Simulation summary

Task: estimate the DFT-PBEsol result for a slab model of the (10-10) surface of SnTi2 (thickness ≈ 8 Å, Si substituted for the outermost Sn).
Answer: work function 4.02 eV

Task: estimate the DFT-PBEsol result for an indium atom occupying a zinc lattice site (In_Zn) in a sheet of ZnSnSSe (on 1 of 9 sublattice sites) (remark: doubtful).
Answer: work function 4.10 eV

Task: estimate the DFT (LDA) result for the (110) surface of CaLaNiCu in Amm2 (4.3 Å film).
Answer: work function 2.75 eV

Task: estimate the BEEF-vdW result for the (100) surface of Mo3Ti in Cmmm, no. 65 (d_slab = 9.4 Å).
Answer: work function 3.96 eV

Q: What does PBEsol+SOC give for the (100) surface of SnNi2U2 in P4/mbm, no. 127 (d_slab = 6.7 Å)?
A: The work function is 3.56 eV.

Task: estimate the DFT (r2SCAN) result for the (100) surface of Ti2Te in C2/m, no. 12 (d_slab = 14.1 Å).
Answer: work function 4.01 eV

Task: estimate the DFT (LDA) result for the (10-10) surface of Al3Cu2NiY3 in P-62m, no. 189 (d_slab = 12.0 Å).
Answer: work function 2.64 eV

Task: estimate the DFT-PBEsol result for the (010) surface of Sn2CuAs3 in Cc, no. 9 (d_slab = 6.2 Å).
Answer: work function 4.80 eV

Q: What does DFT-PBEsol give for the (11-20) surface of BiCuSr in P-6m2, no. 187 (d_slab = 9.1 Å)?
A: The work function is 3.37 eV.

Task: estimate the DFT-PBEsol result for the (001) surface of TaSi in P213, no. 198 (d_slab = 10.0 Å).
Answer: work function 4.16 eV

Task: estimate the DFT (LDA) result for a slab model of the (001) surface of Ni4SrP2 (about 9 Å thick, orientation given in the ordered crystal's axes, with barium in place of the outermost strontium).
Answer: work function 2.98 eV

Q: What does BEEF-vdW give for an isolated sheet of NiSe in P-3m1, no. 164 (2 ML)?
A: The work function is 5.02 eV.

Q: What does hybrid DFT (HSE06) give for the (110) surface of CuNiMg2 in Fm-3m, no. 225 (d_slab = 8.7 Å)?
A: The work function is 3.78 eV.

Task: estimate the DFT (r2SCAN) result for the (001) surface of Rh (d_slab = 9.4 Å).
Answer: work function 5.11 eV
In experiments on Rh (Fm-3m), the work function is 4.98 eV (thermionic emission).

Q: What does DFT (LDA) give for the (11-20) surface of TiWHf2C4 in R3m, no. 160 (d_slab = 4.7 Å)?
A: The work function is 3.88 eV.

Task: estimate the DFT-PBEsol result for a slab model of the (110) surface of Pt5Co (slab thickness ca. 8 Å, Miller indices {100} in the underlying cubic lattice, Ir substitution at the outermost Co positions).
Answer: work function 5.71 eV